Calculated properties

1. tetragonal TiIr$_2$In (space group No. 123): MACE-MPA-0 (machine-learned potential) incompressibility 186 GPa
2. Ti4GaAlN2 (space group P-6m2): DFT-PBEsol incompressibility 169 GPa
3. rhombohedral FePtNi$_5$ (space group No. 160): MACE-MPA-0 (machine-learned potential) incompressibility 203 GPa
4. Y2Co3Rh (space group R-3m): MACE-MPA-0 (machine-learned potential) (remark: not the ground state) incompressibility 111 GPa
5. trigonal KLiRhF$_6$ (space group No. 149): SevenNet-0 (machine-learned potential) incompressibility 26 GPa
6. orthorhombic KGaH$_2$ (space group No. 63): DFT-PBEsol incompressibility 21 GPa
7. orthorhombic ordered Hf$_{0.5}$Zr$_{0.5}$NbSn (space group No. 42): PET-OMat-S (machine-learned potential) incompressibility 123 GPa
8. tetragonal HfTiTaPd (space group No. 99): MACE-MPA-0 (machine-learned potential) incompressibility 153 GPa
9. monoclinic MgY$_2$Zn$_3$Cd (space group No. 8): DFT (r2SCAN) incompressibility 66 GPa
10. hexagonal Ta$_3$V$_3$SiGe$_2$ (space group No. 189): DFT (r2SCAN) incompressibility 198 GPa
11. hexagonal Sc$_6$CuTeSe (space group No. 174): DFT (r2SCAN) incompressibility 78 GPa
12. tetragonal ordered Mg$_{0.2}$Cd$_{0.8}$O (space group No. 82): SevenNet-l3i5 (machine-learned potential) incompressibility 100 GPa